Computed values

* (11-1) monoclinic Cu15 O32 V9 surface (C2/m): r²SCAN surface energy 0.7 J/m2
* Ba3Si6O12N2 (P-3): r²SCAN bulk modulus 78 GPa
* MgCdZnTeO6 (Pna21): r²SCAN+rVV10 density 5.97 g/cm³, energy above competing phases 33 meV/atom, cohesive energy 4.19 eV/atom
* orthorhombic Cu1 Mn2 Pt5 (Cmmm): r²SCAN magnetic moment 1.1 μB/atom